{"formula": "the aqueous cleavage of the Si-N bond of SiF3-N(SiH3)2 (a cluster model of silicon nitride) by water", "case": "2 further explicit waters, in pure water, associative path", "xc": "ωB97M-V/SMD//B3LYP-D4", "remark": "this method missed its lab check", "ΔE(IM3, adduct) relative to separated reactants [kJ mol⁻¹]": -51.6, "E(TS4) − E(separated reactants), 2 H transfers [kJ mol⁻¹]": -21.5, "relative electronic energy of intermediate 4 (adduct, separated reactants = 0) [kJ mol⁻¹]": -58.4, "electronic energy of the fifth saddle point (breaking of the silicon–nitrogen bond) measured from the separated-reactant limit [kJ mol⁻¹]": -50.7, "ΔE_el(separated reactants → product complex) [kJ mol⁻¹]": -86.7}
{"formula": "C-type (bixbyite) In₂O₃(111) without adsorbates", "case": "O atom (bonded to C, and to In of the surface) of intact adsorbed acetic acid, coverage 0.56 per nm²", "xc": "HSE06 ΔSCF on r²SCAN+rVV10 geometries", "remark": "at best metastable, as a reacted form is lower", "binding energy E_b of the oxygen 1s level with respect to the vacuum level of the surface without adsorbates (calibrated to one measured line) [eV]": 535.11, "O 1s CLS relative to the substrate component [eV]": 0.21}
{"formula": "ZrHfO₄", "sg": "Pc, no. 7", "case": "Y at the Zr position neighboring Y at the Hf position (Y(Zr)–Y(Hf)), polar orthorhombic phase, Hf and Zr in alternate (001) planes, charge -1, spin 1/2, about C1 symmetry, nucleus: Hf with 7 O at 2.06 to 2.22 Å, 2.12 Å from the atom with the most spin", "xc": "HSE", "remark": "this charge is never the stable one; the isotropic part lacks core polarization", "principal component of A(¹⁷⁷Hf) with the smallest absolute value [MHz]": -17.8, "principal component of A(¹⁷⁷Hf) with the second-largest magnitude [MHz]": -18.1, "¹⁷⁷Hf principal hyperfine coupling constant (largest in magnitude) [MHz]": -19.9}
{"formula": "4H-SiC", "case": "Au at the Si position (Au(Si)), 4H polytype, charge -1, spin 1, on the hexagonal site of Si, about Cs symmetry, nucleus: Au with 4 C at 2.13 to 2.14 Å, part of the defect and with the most spin", "xc": "PBEsol on HSE06 geometries", "remark": "the ground state is unsure", "spin density integrated over the atom's Voronoi cell [electrons]": 0.423}
{"formula": "Al₃GaP₄", "sg": "P-43m, no. 215", "case": "Ge at the P position (Ge(P)), an ordered alloy", "xc": "HSE", "nearest-neighbour Ge–Al distance, charge state +1 [Å]": 2.48, "displacement of Ge from the lattice site in charge state +1 [Å]": 0.07, "nearest-neighbour Ge–Ga distance, charge state 0 [Å]": 2.41, "displacement of Ge from the lattice site in charge state 0 [Å]": 0.10}
{"formula": "Ni3Si", "sg": "Pm-3m", "case": "dissolved W, rich limits set by the pure elements or spontaneous vacancies, ignoring other compounds", "xc": "r²SCAN", "remark": "this method missed its lab check; this route is in doubt", "Q (V_Ni mechanism, equilibrium, Ni-rich, from the most stable site) [eV]": 4.18, "Si-rich equilibrium activation enthalpy of diffusion via V_Ni, with its most stable site as the zero of energy [eV]": 1.75}
{"formula": "α-Al₂O₃(0001) (hydroxylated, bridging OH: 15.3 nm⁻²)", "case": "band of the bend of OH bonded to two Al and Ru (mixed with the bend of OH bonded to two Al; the 3rd highest in wavenumber of 3 such; 2 modes per cell) at the reacting site after the step O-H* + RuCp2 → O-Ru(C5H5)* + CpH, 1.4 nm² cell", "xc": "rev-vdW-DF2", "remark": "such values missed their lab check in r2SCAN+rVV10; the product may have lower forms", "intensity-weighted band center in the harmonic approximation [cm^-1]": 859}
{"formula": "alpha-quartz SiO₂", "case": "S at the O position neighboring Al at the Si position (S(O)–Al(Si)), charge +2, spin 1/2, about C1 symmetry, nucleus: Al with 4 O at 1.66 to 1.92 Å and 1 Si at 2.62 Å, part of the defect, 3.57 Å from the atom with the most spin", "xc": "HSE", "remark": "the isotropic part lacks core polarization", "smallest-magnitude principal value of the ²⁷Al hyperfine tensor [MHz]": -0.26, "intermediate-magnitude principal value of the ²⁷Al hyperfine tensor [MHz]": -1.64, "largest-magnitude principal value of the ²⁷Al hyperfine tensor [MHz]": -1.85}
{"formula": "Pt_2 on clean RuAl(110)", "case": "unreacted with the surface", "xc": "RPBE", "remark": "the same calculation in r2SCAN+rVV10 missed its lab check", "ΔE(upright or heaped − flat-lying) [eV]": 2.45}
{"formula": "decomposition of adsorbed CHC(O)O to adsorbed CO₂ and adsorbed CH on the Pt(111) surface", "xc": "harmonic transition-state theory on rev-vdW-DF2", "remark": "this method missed its lab check on barriers", "log10(k_f/s⁻¹) at 200 °C": 6.9, "log10(k_f/s⁻¹) at 300 °C": 8.1, "log10(k_f/s⁻¹) at 400 °C": 9.0, "log₁₀(k_−1/s⁻¹), reverse step, per site with θ = 1 for each reacting adsorbate, T = 300 °C": -4.0}
{"formula": "CHCF adsorbed on the Ir(100) surface", "xc": "RPBE//rev-vdW-DF2", "remark": "the same calculation in rev-vdW-DF2 missed its lab check", "adsorption energy E_ads (negative = bound) [eV]": -3.64, "ΔE_form with CH₄, HF and H₂ gases as the energy reference [eV]": 2.40}
{"formula": "product complex of the gas-phase ligand exchange Cu(dmap)2 + AlH(CH3)2 → CuH(dmap) + Al(dmap)(CH3)2", "case": "doublet; dmap: 1-dimethylamino-2-propoxide", "xc": "PW6B95-D3(BJ)//ωB97X-D3(BJ)", "remark": "not checked against measurements", "H(298 K) − ΣH(free reactants, 298 K) [kJ mol⁻¹]": -257.6}
{"formula": "Ni₂Si", "sg": "Pnma, no. 62", "case": "vacancy-mediated Co diffusion, on Ni's site, paired with a vacancy of Ni, axes b < a < c", "xc": "optB86b-vdW on r²SCAN geometries", "remark": "not checked against measurements", "binding energy of the solute–vacancy pair (positive values mean binding) [eV]": 0.01}
{"formula": "(10-10) face of AlN whose topmost Al atoms each carry one NH₂ and whose topmost N atoms each carry one H", "case": "band of the symmetric N-H stretch of NH2 bonded to Hf (2 modes per cell) at the reacting site after the step N-H* + N-Hf(NH2)3* → (N)2Hf(NH2)2* + NH3 (earlier: HfCl4 binds at N-H and loses Cl as HCl, then NH3 replaces the grafted group's Cl with NH2, releasing HCl (three times)), 0.9 nm² cell", "xc": "GGA-PBEsol", "remark": "the product may have lower forms", "average interatomic distance in the bonds that stretch [Å]": 1.024}
{"formula": "LaAlO₃ glass", "case": "reaction Al-O + H2O → Al-OH + H-O of one molecule with one Al-O bond, at one 1.76 Å bond picked for a low transition state and for a low product, with the attacked Al bonded to 4 O, and the leaving O to 2 Al and 1 La at angles of 95° and 121° to the bond", "xc": "r²SCAN+rVV10", "remark": "this method missed its lab check on reaction energies; a learned potential made the glass; other bonds change too; the search is unsure in glasses with a metal; the attacked bond doesn't fully break; the energy may include a settling of the glass", "ΔG of reaction at 25 °C, 1 bar per gas [eV]": -1.08, "ΔG of reaction at 400 °C, 1 bar per gas [eV]": -0.41, "ΔG of reaction at 900 °C, 1 bar per gas [eV]": 0.44}
{"formula": "protonolysis reaction RuH(O)F₃(g) + H₂(g) → RuH₂(O)F₂(g) + HF(g)", "xc": "ωB97X-D3(BJ)", "remark": "a species has a lower, rearranged form", "length of the newly formed Ru–H bond in the first product [Å]": 1.57, "Mayer bond order (MBO) of the newly formed Ru–H bond in the first product": 0.88, "Hirshfeld partial charge on the Ru atom of the first product [e]": 0.75}